First-principles data

PbSi5C3Ge3 (P3m1), at the lattice parameters of NbSi5C3Ge3 | rev-vdW-DF2 | electronic density of states near the Fermi level (within about 0.4 eV): 0.284 states/eV per atom
monoclinic Nb6C5 (C2/m), -1.2% uniaxial strain along [100] | GGA-PBEsol | electronic density of states near the Fermi level (within about 0.4 eV): 0.349 states/eV per atom
TaW3S4Se4 (P3m1) | GFN1-xTB (tight binding) | electronic density of states near the Fermi level (within about 0.4 eV): 0.269 states/eV per atom
TaNbO4 (P2_1/c), biaxially strained by +3.6% in the (100) plane, cell otherwise fixed | r²SCAN | electronic density of states near the Fermi level (within about 0.4 eV): 0.410 states/eV per atom | average in-plane normal stress (+ tensile, − compressive): 18.93 GPa
Fe2GeSi (P-6m2) | DFT-LDA | electronic density of states near the Fermi level (within about 0.4 eV): 0.871 states/eV per atom | spin polarization near the Fermi level: -56.27 % | maximum atom-resolved spin moment: 1.095 Bohr magnetons
FeGa2Te4 (P-42m), (001) plane strained biaxially by +2% | DFT-LDA | electronic density of states near the Fermi level (within about 0.4 eV): 0.471 states/eV per atom | maximum atom-resolved spin moment: 2.940 Bohr magnetons
HfZrMo4N6 (P312), biaxially strained by +1% in the (0001) plane, cell otherwise fixed | GGA-PBE | electronic density of states near the Fermi level (within about 0.4 eV): 0.330 states/eV per atom
HfVO4 (P2_1) | GGA-PBEsol | electronic density of states near the Fermi level (within about 0.4 eV): 0.413 states/eV per atom | spin polarization near the Fermi level: 97.04 % | maximum atom-resolved spin moment: 0.779 Bohr magnetons
Cr2As (P4/nmm), (001) plane strained biaxially by +2% | DFT-LDA | electronic density of states near the Fermi level (within about 0.4 eV): 1.094 states/eV per atom | maximum atom-resolved spin moment: 1.088 Bohr magnetons | strain energy per atom: 10.73 meV per atom | average in-plane normal stress (+ tensile, − compressive): 6.083 GPa [lab value: unstrained Cr2As (Cu2Sb type, P4/nmm): ordered moment = 1.34 μB (for Cr, M(II) site)]
Pd2TeSe3 (P2_1), biaxially strained by -2.25% in the (010) plane, cell otherwise fixed | GGA-PBE | electronic density of states near the Fermi level (within about 0.4 eV): 0.544 states/eV per atom
TaMo3S6Se2 (Imm2), uniaxial strain ε = -1% along [100] | AM05 (remark: doubtful) | electronic density of states near the Fermi level (within about 0.4 eV): 0.237 states/eV per atom
Co8SiGe3 (P-6m2), at 7.5 gigapascals | r²SCAN | electronic density of states near the Fermi level (within about 0.4 eV): 0.943 states/eV per atom